## Cd4Sr (I4/mmm, no. 139), lattice fixed to that of SrIn4
r2SCAN meta-GGA results
density of states within about 0.2 eV of the Fermi level: 0.569 states/eV per atom

## B4N2PAs (R3m, no. 160), +2.4% strain applied along the [11-20] axis
SevenNet-l3i5 (machine-learned potential) results
volume: 9 Å³/atom

## TiNb2C3 (Immm, no. 71)
HSE06 hybrid DFT results
formation energy: -0.8 eV/atom

## ordered La3As1.5P0.5 (Cm, no. 8), +1% strain applied along the [100] axis
HSE06 hybrid DFT results
density of states within about 0.2 eV of the Fermi level: 0.478 states/eV per atom
energy relative to the unstrained cell: 0.571 meV/atom
uniaxial stress, positive in tension: 0.527 GPa

## BaSO4 (I41/amd, no. 141)
HSE06 hybrid DFT results
calculated smallest direct gap: 7.274 eV

## Zr2CuZn (P4/mmm)
HSE06 hybrid DFT results
formation energy: -0.2 eV/atom

## CaBaOS (P63mc, no. 186)
DFT (PBEsol) results
remark: without LO-TO splitting
highest zone-center phonon: 541 cm-1

## HgNaRbF6 (P312, no. 149), lattice fixed to that of CsNaHgF6
DFT (PBEsol) results
remark: without LO-TO splitting
highest zone-center phonon: 436 cm-1

## ZnCs4Sb2 (R-3m, no. 166)
DFT (PBEsol) results
calculated smallest direct gap: 1.152 eV

## HgCdBe2Te4 (I-4, no. 82)
MACE-MPA-0+D3(BJ) (machine-learned potential) results
bulk modulus: 53 GPa

## BaZn4La (F-43m)
PET-OMat-S (machine-learned potential) results
volume: 23 Å³/atom

## Be5Hf (P6/mmm)
r2SCAN meta-GGA results
resistivity times mean free path, ρλ (along c): 21.67 10⁻¹⁶ Ω m²

## TiNbSSe3 (P3m1, no. 156)
HSE06+D3(BJ) results
calculated band gap: 0.0 eV

## Al4N3Sb (Pm, no. 6)
DFT (PBEsol) results
density of states within about 0.2 eV of the Fermi level: 0.210 states/eV per atom

## CsF2 (I4/mmm), +3.6% shear strain between [110] and [001]
r2SCAN meta-GGA results
lowest optical phonon at the zone centre (negative if imaginary): 118.7 cm⁻¹

## InNH2 (P3m1, no. 156)
SevenNet-0+D3(BJ) (machine-learned potential) results
volume: 14 Å³/atom